Q: What does r2SCAN give for trigonal BaCuAlSi$_{2}$S$_{7}$ in P3$_{1}$?
A: The energy above the convex hull of competing phases is 43 meV atom⁻¹.

Q: What does r2SCAN give for Zr4W2GaB10 in P-6m2 (remark: with spin-orbit coupling)?
A: The energy above the convex hull of competing phases is 61 meV atom⁻¹.

Q: What does r2SCAN give for Hf5Zr3Ti in P63/mcm (remark: with spin-orbit coupling)?
A: The energy above the convex hull of competing phases is 61 meV atom⁻¹.

Task: estimate the r2SCAN result for tetragonal ZnGa$_{2}$GeP$_{4}$ in I-42m.
Answer: energy above the convex hull of competing phases 7 meV atom⁻¹